Simulation summary

r2SCAN+rVV10 run on freestanding (111)-oriented monoclinic HfO2 (P21/c) thin film with a thickness of 6 cation layers, Y-doped in the first subsurface cation layer, 2 Y on Hf sites and 1 oxygen vacancy per 49 Å², unpassivated (remark: not checked against measurements) finished: mean effective coordination number of Y = 6.5, mean bond length of Y = 2.285 Å, mean Bader charge of Y = 2.25 e, shortest distance from Y to Y = 3.51 Å, shortest distance from Y to O vacancy = 3.51 Å, mean change in the bond vectors far from the dopants = 0.03 Å